First-principles data

- β-Si3N4(0001) with 6.0 NH2 and 6.0 NH per nm², etch step (*N)2(*NH)Si(CF3) + HF(g) → (*N)2SiF(CF3) + *NH2 (HF breaking the Si-N back bond (to *NH)), 1.50 nm² cell: r2SCAN+rVV10 (remark: not checked against measurements) energy change on adsorption of the intact reactant (negative if bound) -0.81 eV
- low-cristobalite SiO₂(101) carrying 4.9 single (Q³) SiOH groups per 100 Å², reaction O-Si(OH)(OEt)2* + H2O → O-Si(OH)2(OEt)* + EtOH (co-reactant's ligand exchange; following O-H* + Si(OEt)4 → O-Si(OEt)3* + EtOH and then O-Si(OEt)3* + H2O → O-Si(OH)(OEt)2* + EtOH; the grafted Si is bonded to one O of the surface), in-plane supercell area of 1.63 nm²: HSE06-D3(BJ)//r2SCAN+rVV10 (remark: not checked against measurements) energy change on reactant adsorption (adsorbed minus separated) -0.75 eV, net energy change from isolated reactants to isolated products 0.28 eV, reaction energy ΔE at the best site sampled, with reactants and products at infinite separation 0.13 eV, pre-desorption reaction energy E_rxn (vs. separated reactants) -0.70 eV, desorption energy of the gas-phase product 0.98 eV
- Ge(111) with one H on each top Ge atom, etch step (*Ge)GeBr3 + Br2(g) → *GeBr + GeBr4(g) (Br2 breaking the last Ge-Ge back bond; once the site has reacted with 2 HBr), surface area of 1.25 nm² per cell: r2SCAN+rVV10 (remark: not checked against measurements) energy of adsorption before the reaction step (negative if bound) -0.48 eV, energy of reaction between the separated reactants and the separated products -1.84 eV
- hydroxylated anatase TiO₂(001) with 4.7 terminal OH/nm², reaction OH* + tBuOH → OtBu* + H2O (surface group's replacement), A = 1.28 nm² per surface cell: HSE06-D3(BJ)//r2SCAN+rVV10 (remark: not checked against measurements) energy of adsorption before reaction, with negative values for bound states -0.93 eV, E(separated products) − E(separated reactants) -0.42 eV, pre-desorption reaction energy, from separated reactants to adsorbed products -0.64 eV, desorption energy of the gaseous product 0.22 eV
- dimerized Si(100)-(2×1) with one terminal Si-Br bond per dimer atom, etch step (*Si)2(*SiBr)SiBr + H2O(g) → (*Si)2(*SiBr)Si(OH) + HBr(g) (H2O replacing Br), simulation cell of 1.18 nm²: r2SCAN+rVV10 (remark: not checked against measurements) energy change on adsorption of the intact reactant (negative if bound) -0.31 eV, net energy change from isolated reactants to isolated products 0.10 eV, energy change on forming the adsorbed products from the separated reactants -0.18 eV, desorption energy of the gas-phase product 0.29 eV
- hydroxylated m-HfO₂(001) surface with 7.6 nm⁻² of bridging OH, reaction O-AlEt2* + H2O → O-AlEt(OH)* + C2H6 (co-reactant's ligand exchange; following O-H* + AlEt3 → O-AlEt2* + C2H6; the grafted Al is bonded to two O of the surface), in-plane supercell area of 1.06 nm²: RPBE//r2SCAN+rVV10 (remark: not checked against measurements) energy change on reactant adsorption (adsorbed minus separated) -0.32 eV, net energy change from isolated reactants to isolated products -2.34 eV, pre-desorption reaction energy E_rxn (vs. separated reactants) -2.07 eV, desorption energy of the gas-phase product -0.28 eV
- clean a-Al₂O₃ surface, etch step ClF3(g) → ClF2 (on 1 Al and 1 O) + F (on 1 Al) (ClF3 breaking its Cl-F bond), simulation cell of 1.11 nm²: rev-vdW-DF2//r2SCAN+rVV10 (remark: not checked against measurements; one patch of a glass that a learned potential made) energy change on adsorption of the intact reactant (negative if bound) -1.03 eV